silicon (Si), arsenic-silicon pair (As_Si–Siᵢ), charge state +1, C1 symmetry, close to Cs
functional: RPBE at r2SCAN's lattice
remark: the structure may be metastable in r2SCAN; further local modes may be missing
shortest Si–Si bond length at the defect (64-site supercell, single k-point): 2.317 angstrom